Simulation summary

| Compound | Symmetry | Method | Electron effective mass m* [m0] |
|---|---|---|---|
| Na2CdZn3AlGaS8 | P1 | TM | 0.23 |
| Zn₄SeS₃Cl₄ | P1 | TASK | 1.07 |
| Sr₃PbTe₄ | P4/mmm | hybrid DFT (HSE06) | 0.17 |
| TeP₂O₆F₂ | P3̄ | r2SCAN+D3(BJ) | 1.19 |